Simulation summary

ZrRhAg2 (I4/mmm) by DFT (LDA) => energy of formation -0.39 eV/atom
Al3Sn (Pm-3m, #221) by PBEsol+D3(BJ) => energy of formation 0.11 eV/atom
LiFeZrSnO6 (R3, #146) by WC (remark: not the ground state; doubtful: it includes the strain energy of another functional's geometry) => energy of formation -2.09 eV/atom
Pd2AuAgSn (P3m1, #156) by DFT-HSE06 (remark: doubtful: it includes the strain energy of another functional's geometry) => energy of formation -0.29 eV/atom
ErOF (P4/nmm, #129) by DFT-PBEsol => energy of formation -3.61 eV/atom
CsRb3Fe2O4 (Amm2, #38) by BEEF-vdW (remark: doubtful: it includes the strain energy of another functional's geometry) => energy of formation -1.18 eV/atom
ZnCd3Te3S (Cm) by AM05 => energy of formation -0.44 eV/atom
Rh2CuAl (Fm-3m, #225) by r²SCAN-L => energy of formation -0.53 eV/atom
Cu2Zn3 (P-3m1, #164) by RPA@r²SCAN => energy of formation -0.03 eV/atom; vs experiment: Cu2Zn3 (phase not stated): formation enthalpy = -16 kcal/mol (298 K)
Ca2LaTaSe6 (R-3, #148) by GAM => energy of formation -1.04 eV/atom
Ga2Al4N3P3 (Cm, #8) by DFT-HSE06 => energy of formation -0.69 eV/atom
CaBO3 (P1, #1) by LAK (remark: doubtful: it includes the strain energy of another functional's geometry) => energy of formation -2.65 eV/atom
CaRhNiGe2 (I-4m2, #119) by DFT-r2SCAN => energy of formation -0.67 eV/atom
Sr3PCl3 (Pm-3m) by DFT-r2SCAN => energy of formation -2.33 eV/atom
Mg4STe3 (Cm, #8) by DFT-PBEsol => energy of formation -0.95 eV/atom
RbBeAs (P-6m2, #187) by DFT-PBEsol => energy of formation -0.34 eV/atom
MgIn2Se4 (P-42m) by DFT-HSE06 => energy of formation -0.88 eV/atom
WNi2 (P6/mmm, #191) by AM05 => energy of formation -0.07 eV/atom
ScHfCu4 (P4/mmm) by DFT-HSE06 => energy of formation -0.19 eV/atom
ScMoB2 (Amm2, #38) by DFT-r2SCAN => energy of formation -0.63 eV/atom
La2ScGe2 (Immm, #71) by PET-OMAD-S (machine-learned potential) => energy of formation -0.77 eV/atom
CsK3Au2P2 (Pm, #6) by DFT-r2SCAN => energy of formation -0.58 eV/atom
La3Sb2Te (P-3m1, #164) by r²SCAN+SOC => energy of formation -1.68 eV/atom
SiO2 (Pnma) by SevenNet-0 (machine-learned potential) => energy of formation -2.58 eV/atom; vs experiment: SiO2 (crII): formation enthalpy = -910.7 kJ/mol (298.15 K)